LDA predicts that orthorhombic RbKAlF5 (Pmmm, orthorhombic) ([010], [100] shear strain component = +3%) has a calculated band gap of 6.55 eV. PBEsol gives orthorhombic BaHg2 (Imma, orthorhombic) (constrained to the BaIn2 lattice) a mean distance to the nearest neighbour of 3.151 Å and a mean distance from the Hg site to its 4 nearest neighbours of 3.054 Å.